Calculated properties

Crystal & Symmetry & System & Functional & Remark & Theoretical widest DOS gap near the Fermi level E$_F$ [eV] \\
\hline
AuFr$_5$Br$_4$ & No. 69 & Se atom occupying a Br lattice site (site 2 of 2), 1 of 12 replaced & r2SCAN0 & doubtful & 1.787 \\